crystal, space group, system, method, remark, E_form [eV]
Pt11In5, P2/m, "neutral Pt-on-In antisite (next to 12 Pt), 32-atom cell, Pt-rich", WC, doubtful: it includes the strain energy of another functional's geometry, 0.80